Computed values

We ran r²SCAN+rVV10 on O_i near the a-HfO$_{2}$/1L-MoS$_{2}$ interface (charge-dependent bonding (+1: 1 Hf + 1 O, -2: 3 Hf), 3.7 Å within a-HfO$_{2}$ from interface 2) (remark: one site in one model; the defect moves or rebonds away from this site; its depth differs with its charge; the same calculation in HSE06 missed its lab check) and found that its transition level above valence band of monolayer MoS2 (0/-2) is 0.94 eV.